Task: estimate the GFN1-xTB (tight binding) result for zinc-blende GaAs (space group F-43m) (-1.2% biaxial strain in the (110) plane).
Answer: energy relative to the unstrained cell 2.270 meV/atom and mean in-plane stress, positive in tension -1.289 GPa

Q: What does PBE+SOC give for alpha-Sn (space group Fd-3m, #227) (remark: doubtful)?
A: The density of states within about 0.2 eV of the Fermi level is 0.056 states/eV per atom.

Task: estimate the DFT (PBE) result for SnSi2O6 (space group C2, #5) (under biaxial strain of -2.4% in the (010) plane).
Answer: energy relative to the unstrained cell 5.363 meV/atom and mean in-plane stress, positive in tension -2.283 GPa

Q: What does SCAN give for AlBP2 (space group R3m, #160) (remark: doubtful: it includes the strain energy of another functional's geometry)?
A: The energy of formation is -0.3 eV per atom.

Task: estimate the PET-OMAD-S (machine-learned potential) result for Be (space group P6_3/mmc, #194) (remark: without LO-TO splitting).
Answer: top optical phonon 701 cm⁻¹

Q: What does rev-vdW-DF2 give for LaYRh6Sn4 (space group P6/mmm) (remark: doubtful)?
A: The density of states within about 0.4 eV of the Fermi level is 0.395 states/eV per atom.

Task: estimate the PET-MAD-S 1.6 (machine-learned potential) result for PbSnSe2 (space group R-3m, #166).
Answer: volume 29 Å³ per atom

Task: estimate the PW91 result for In4Se3 (space group R-3m, #166) (with the lattice vectors of Bi4Se3).
Answer: density of states within about 0.2 eV of the Fermi level 0.431 states/eV per atom